compound, symmetry, system, method, remark, result, lab value
Re3S4Te2, P3m1, -, r2SCAN+rVV10, doubtful: it includes the strain energy of another functional's geometry, formation enthalpy -0.16 eV per atom, -
Cs2GaInI6, P4/mmm, -, MACE-MPA-0 (machine-learned potential), -, formation enthalpy -1.06 eV per atom, -
UFe3B2, P6/mmm, -, rSCAN, -, calculated band gap 0.00 eV, -
Y5ScPt3Pd3, "Imm2, no. 44", -, MACE-MPA-0 (machine-learned potential), -, B0 97 GPa, -
Ti5Zr, "Amm2, no. 38", using the Ti5Nb cell parameters, r2SCAN meta-GGA, -, "near-Fermi-level density of states (DOS, window half-width ≈ 0.2 eV) 1.230 states/eV per atom", -
HfV2SiC4, "P3m1, no. 156", -, r2SCAN-L, -, "near-Fermi-level density of states (DOS, window half-width ≈ 0.2 eV) 0.647 states/eV per atom", -
Fe2NiSn, P4/mmm, -, LDA+SOC, -, "near-Fermi-level density of states (DOS, window half-width ≈ 0.2 eV) 0.816 states/eV per atom; largest single-site spin moment (m_max) 2.281 μ_B; maximum absolute m_orb over all atomic sites 0.067 μ_B", -
chalcopyrite AgAlS2, I-42d, -, HSE06 hybrid DFT, -, length of lattice vector a 5.738 Å; c lattice constant 10.38 Å; ρ 3.867 g/cm^3; average nearest-neighbor distance ⟨dNN⟩ 2.338 Å; min. S–1NN distance 2.259 Å; longest S–X distance (X = first-shell neighbor) 2.577 Å, "a = 5.707, c = 10.28 Å (chalcopyrite, 298 K), density 3.94 g/cm³ (chalcopyrite)"
Sr2LuNbO6, "C2/m, no. 12", -, MACE-MPA-0 (machine-learned potential), -, average volume per atom 14.2 A^3/atom, -
Zr3ReAl3Si2, "P-62m, no. 189", -, HSE06 hybrid DFT, -, average volume per atom 17.2 A^3/atom, -
Cd7STe6, "I-4m2, no. 119", -, PET-OMat-S (machine-learned potential), -, minimum optical phonon frequency ω_min at the Γ point (imaginary modes negative) 24.49 cm⁻¹, -
Ta2MoOs, "Fm-3m, no. 225", under biaxial strain of +4.5% in the (111) plane, HSE06 hybrid DFT, -, calculated band gap 0.00 eV, -
Ba2Al2O5, "P4/mmm, no. 123", -, HSE06 hybrid DFT, -, stiffness matrix element C33 262.1 GPa; stiffness matrix element C44 85.67 GPa; νH 0.269, -
Ta2MnPd9, "I4/mmm, no. 139", "ordering with I4/mmm symmetry, 67% of pairs unlike", PET-OMat-S (machine-learned potential), not the ground state, B0 200 GPa, -
Ga3B2SbN3As3, "P31m, no. 157", -, r2SCAN meta-GGA, -, length of lattice vector a 6.074 Å; c lattice constant 5.601 Å; ρ 5.746 g/cm^3; average nearest-neighbor distance ⟨dNN⟩ 1.911 Å; min. N–1NN distance 1.522 Å; longest N–X distance (X = first-shell neighbor) 2.268 Å, -
Ta2Cu3, "I4/mmm, no. 139", -, PET-OMat-S (machine-learned potential), -, G_VRH 37.43 GPa; aggregate Young's modulus Y (VRH) 104.3 GPa; stiffness matrix element C11 192.5 GPa; stiffness matrix element C12 145.6 GPa; stiffness matrix element C13 158.1 GPa; stiffness matrix element C33 167.5 GPa, -
Ag2CuSnTe4, "Aem2, no. 39", -, r2SCAN meta-GGA, -, "near-Fermi-level density of states (DOS, window half-width ≈ 0.4 eV) 0.468 states/eV per atom; energy relative to the I-42m ordering -5.488 meV atom⁻¹", -
Zr2O, "P42/mnm, no. 136", -, DFT-LDA, -, "near-Fermi-level density of states (DOS, window half-width ≈ 0.2 eV) 0.503 states/eV per atom", -
Li8SnSiO8, "Amm2, no. 38", -, r2SCAN meta-GGA, doubtful, direction-averaged hole mass mh (harmonic mean) 8.668 mₑ, -
HfSnW2O10, "Cm, no. 8", -, DFT (PBEsol), doubtful, CBM effective mass 0.44 mₑ, -
V4CrSi3, "I4/mcm, no. 140", -, r2SCAN meta-GGA, -, ρ 5.619 g/cm^3; average nearest-neighbor distance ⟨dNN⟩ 2.421 Å; length of lattice vector a 9.285 Å; c lattice constant 4.663 Å; average of the 15 shortest interatomic distances from the V site 2.764 Å, -
CuInSbSe4, "Imma, no. 74", -, SevenNet-0 (machine-learned potential), -, G_VRH 7.25 GPa; aggregate Young's modulus Y (VRH) 20.77 GPa; νH 0.432; polycrystalline longitudinal sound velocity 3.263 km/s; polycrystalline transverse sound velocity 1.125 km/s; elastic-constant Debye temperature TD 129.3 K, -
B5P2Bi2Sb, "R3m, no. 160", under biaxial strain of -1.2% in the (11-20) plane, DFT (PBEsol), -, calculated band gap 0.00 eV, -
VAl4, "I4/m, no. 87", -, PET-OMat-S (machine-learned potential), -, minimum optical phonon frequency ω_min at the Γ point (imaginary modes negative) 200.2 cm⁻¹, -